DFT results

Within r2SCAN, a •N=Si2 center near the Si3N4 interface with polar GaN surfaces (1.8 Å into the amorphous Si3N4 from interface 2, the N face, (000-1), of GaN against Si3N4, total charge +1, reaction: among the atoms of N-H + H on an anion, a step that breaks N-H, N-Si and N-H and forms N-H, N-Si and N-H) (remark: one path at one site in one model; a more direct path may be much lower; more than one step, with one saddle converged; not checked against measurements) is found to have a ΔE‡ (forward) of 1.64 eV and an activation energy for the reverse reaction, Ea,r of 2.62 eV.

Within LDA on r2SCAN geometries, slip by 1/2[1-10] on the (111) plane in elemental silicon (Si) (Fd-3m) (shuffle-set slip, εzz = +3% (z along the slip-plane normal), with the work term for the corresponding constant stress) (remark: not checked against measurements) is found to have an unstable stacking fault energy γ_usf with relaxation only normal to the slip plane of 1556 mJ/m².

Within transition-state theory on optB88-vdW//r2SCAN+rVV10 (no better than guessing on published processes), the initial uptake of bis(ethylcyclopentadienyl)ruthenium after the inhibitor pyridine (100 Pa; a layer with a one-molecule gap in each cell wherever it stays) on Cu(111) (bare) versus SiOCH, represented by methylated amorphous SiO2 with 2.8 Si–CH3 and 1.4 OH per nm² (under 10 Pa of precursor) (remark: r2SCAN+rVV10 missed its lab check on sticking probabilities; first steps on ideal surfaces, not a film's selectivity; one patch of a glass that a learned potential made; the limits are for a further step that takes 1 s or no time; the slab may have a lower form; this approach missed its lab check on selectivity; uptake on Cu(111) is rough; uptake on SiOCH may be too high) is found to have a lower bound on the base-10 logarithm of the uptake rate on Cu(111) relative to SiOCH at 150 °C of 9.4, a lower bound on the base-10 logarithm of the uptake rate on Cu(111) relative to SiOCH at 250 °C of 9.8, a lower bound on the base-10 logarithm of the uptake rate on Cu(111) relative to SiOCH at 350 °C of 7.6, an upper estimate of log10 of the uptake rate on Cu(111) relative to SiOCH at 150 °C of 18.1, an upper estimate of log10 of the uptake rate on Cu(111) relative to SiOCH at 250 °C of 13.2 and an upper estimate of log10 of the uptake rate on Cu(111) relative to SiOCH at 350 °C of 10.4.

An O atom (bonded to 1 Ga and 2 Zn; 3.78 Å from the defect) at an O vacancy holding one H (charge +1; as H on metal; the missing O was bonded to 2 Ga and 1 Zn; nearest metals Ga at 2.0 Å, Ga at 2.0 Å, Zn at 2.9 Å, Ga at 3.2 Å and Ga at 3.3 Å) in amorphous oxide with a metal composition of In:Ga:Zn = 1:3:2 was studied in LAK on r2SCAN geometries (remark: such values missed their lab check; a learned potential made the glass), where its ¹⁷O QCC (C_Q) equals 4.67 MHz.

Within harmonic transition-state theory on optB88-vdW//rev-vdW-DF2, Al–ligand bond scission on Al-terminated Al3Ti(110) (Al(N(CH3)2)(C2H5)2* → Al(C2H5)2* + N(CH3)2*) (remark: the same calculation in rev-vdW-DF2 missed its lab check on barriers) is found to have a log10(k1/s⁻¹), forward step, T = 200 °C of 2.6, a log10(k1/s⁻¹), forward step, T = 300 °C of 4.5, a log10(k1/s⁻¹), forward step, T = 400 °C of 5.8, a common logarithm of the rate constant of the back reaction in s⁻¹ per site, at 300 °C and unit coverages of 4.3 and a log₁₀ of the surface reaction probability per collision from the gas phase at 300 °C of 0.0.

the gas-phase reaction Ru(dmae)3 → Ru(dmae)2 + dmae (dmae: 2-dimethylaminoethoxo) was studied in ωB97M(2)//PBE0-D3(BJ) (remark: not checked against measurements; a ground state's spin is unsure), where its BDE at 298 K equals 295.4 kJ/mol.

Within RPA@PBEsol on r2SCAN+rVV10 geometries, the SnS-type SnSe monolayer (uniform polarization reversal at fixed lattice) (remark: not checked against measurements; not at this method's own saddle) is found to have a polarisation switching barrier of 64.61 meV per 4-atom cell.

Ru migration by the vacancy mechanism in ZrC (Fm-3m) (on C's site, paired with a vacancy of C, rich limits set by the pure elements or spontaneous vacancies, ignoring other compounds) was studied in PBEsol on r2SCAN geometries (remark: the same calculation in r2SCAN missed its lab check; diffusion in real samples may be far faster), where its diffusion activation energy at the equilibrium vacancy concentration under Zr-rich conditions equals 1.61 eV and its diffusion activation energy at the equilibrium vacancy concentration under C-rich conditions equals 2.58 eV.

the reaction AlH(Cp)* → Al(Cp)* + H* on Al/Co-terminated CoAl(110) was studied in r2SCAN+rVV10//rev-vdW-DF2 (remark: the same calculation in rev-vdW-DF2 missed its lab check; the slab's lower magnetic state isn't used), where its transition-state energy relative to the adsorbed reactant equals 0.02 eV.

Within ωB97M-V//ωB97X-D3(BJ), gaseous ZnMe2(thf) (name: dimethyl(tetrahydrofuran)zinc) (remark: not checked against measurements) is found to have a vertical ionisation energy (VIE) of 8.82 eV and a first adiabatic ionization energy of 7.71 eV.

Within HSE06, Ni2ScAl (Fm-3m) (r2SCAN structure) is found to have a ρλ at constant λ of 8.79 ×10⁻¹⁶ Ω m².

gaseous (CF3CO)2O⁺ (doublet, cation of: trifluoroacetic anhydride) was studied in ωB97X-D3(BJ), where its zero point energy (ZPE) equals 1.429 eV.

An ordered monolayer of the phosphonic acid C11H23O3P (R-PO(OH)2 → RPO3H* + ½ H2, R = undec-10-enyl) on bare Mo(110) (3.58 molecules per nm², 1 per cell) was studied in rev-vdW-DF2 (remark: this kind of calculation missed its lab check; such tilts were far too large), where its tilt angle of the tails relative to the surface normal equals 52 deg.

gaseous SiMe2⁻ (doublet, anion of: dimethylsilicon) was studied in ωB97X-D3(BJ), where its net Hirshfeld charge on the Si atom equals -0.40 e, its Hirshfeld fragment charge per coordinated methyl group equals -0.30 e, its integrated spin density on the Si atom (Hirshfeld partitioning) equals 0.81 and its Hirshfeld spin population on each methyl ligand equals 0.09.

Within r2SCAN, InP (F-43m) (under a constant hydrostatic tension of 2 GPa, in shear on (111) along [11-2], other stresses relaxed, stress and strain counted from the hydrostatic state) is found to have a volumetric strain at a shear strain of 1.4% of 0.0 %, a volumetric strain at a shear strain of 3.5% of 0.0 %, a volumetric strain at a shear strain of 7% of -0.1 %, a volumetric strain at a shear strain of 10.5% of -0.3 %, a volumetric strain at a shear strain of 14% of -0.6 % and a volumetric strain at a shear strain of 17.5% of -0.9 %.

Within BEEF-vdW on rescaled rev-vdW-DF2 geometries, the Al-terminated Al3Ta(110) surface with one Al atom at 1.1 Å depth replaced by As (remark: the same calculation in rev-vdW-DF2 missed its lab check on pure metals) is found to have a substitution energy of As for Al (As referenced to gas-phase AsH3 minus 3/2 H2, Al to solid Al) of -0.11 eV and a segregation energy ΔE_seg referenced to a like site 4.0 Å beneath the surface (negative values favour this site) of -0.45 eV.

Within LAK on r2SCAN geometries, an O atom (bonded to 1 In, 1 Ga and 1 Zn; 3.14 Å from the defect) at an O vacancy holding one H (charge -1; as H on metal; the missing O was bonded to 2 Ga and 1 Zn; nearest metals Ga at 1.6 Å, Zn at 1.7 Å, Ga at 2.1 Å, Ga at 3.1 Å and Zn at 3.5 Å) in amorphous InGaZnO4 (cooled at 3 K/ps) (remark: such values missed their lab check; a learned potential made the glass; it may ionize in a larger cell; metals trap two of the electrons, and in HSE06 such forms are almost never as stable as charge +1) is found to have a ¹⁷O QCC (C_Q) of -3.09 MHz.

Ga_i in magnesium monoxide (MgO) (Fm-3m) (lowest-energy state along the hop path) was studied in r2SCAN (remark: a rival form or path lies close; not checked against measurements), where its relaxation volume at charge +3, Fermi level at the top of the valence band equals 30.5 Å3 and its charge-state +3 relaxation volume, Fermi level pinned to the conduction band edge equals 59.9 Å3.

SrCd2Ga2 (I4/mmm) (relaxed using the r2SCAN functional) was studied in LAK + Boltzmann transport with a constant mean free path (remark: the same calculation in r2SCAN missed its lab check), where its weak-field ordinary Hall coefficient at 295 K with the magnetic field along the a axis equals 2.27 ×10⁻¹⁰ m³/C, its 295 K low-field ordinary Hall coefficient (B along c, electrons negative, holes positive) equals 0.990 ×10⁻¹⁰ m³/C and its orientation-averaged normal Hall coefficient at 295 K (low field, negative for n-type conduction) equals 1.85 ×10⁻¹⁰ m³/C.

Within B3LYP-D4/C-PCM, the fourth intermediate in the aqueous cleavage of the Si-N bond of Si(NH2)F2-NH2 (a cluster model of silicon nitride) by H3PO4 (3 further explicit waters, etchant at 1 mol/L, associative path; at this point: adduct) is found to have a length of the Si–N bond to the leaving group of 1.901 Å, a length of the new Si-O bond of 1.633 Å and a bond angle between the newly attached and departing groups of 90 deg.

C15 LaOs2 (relaxed using the r2SCAN functional) was studied in HSE06, where its areal ballistic conductance for transport normal to the (001) plane equals 0.631 ×10¹⁵ S/m², its areal ballistic conductance for transport normal to the (110) plane equals 0.638 ×10¹⁵ S/m² and its areal ballistic conductance for transport normal to the (111) plane equals 0.649 ×10¹⁵ S/m².

Within dielectric-dependent range-separated hybrid r2SCAN, Au substituting for Mo in free-standing monolayer 2H-MoTe2 (remark: the defect holds the carrier little better than the perfect sheet does; such values missed their lab check) is found to have a (1-/2-) defect level above the top of the valence band of 1.84 eV, a (1-/2-) defect level below the bottom of the conduction band of 0.06 eV and a (-1/-2) charge transition level relative to the vacuum level of -3.56 eV.

lanthanum-doped HfO2 in the polar Pca2_1 phase, La on 6.25% of cation sites with compensating V_O on 1.56% of O sites ((001) epitaxial film, -1% biaxial strain, alloy modeled by one Hf30La2O63 SQS) was studied in r2SCAN+rVV10 (remark: not checked against measurements), where its mean static relative permittivity at constant strain equals 21.2, its out-of-plane static relative permittivity of the film, strain-clamped equals 22.7, its ε∞ (mean) equals 4.72, its static dielectric constant for E ∥ a (long axis), clamped cell equals 19.0, its ε22^S (static) equals 22.0 and its low-frequency dielectric constant along [001], the polar axis, at constant strain equals 22.7.

GaN (space group P6_3mc) doped with 9.2×10²⁰ cm⁻³ of S replacing 2.08% of the N atoms (regularly spaced neutral dopants, constrained to the pristine r2SCAN cell, no SO coupling) was studied in LAK on r2SCAN geometries (remark: not checked against measurements), where its EF relative to the CB edge (undoped host, equal number of excess electrons, jellium countercharge) equals 1.137 eV.